Calculations on SrGa2Ge2O8 in C2/c (compare: structure) with LDA against the same structure relaxed again yield an energy in LDA above the lower structure in its try's report of 27 meV per atom.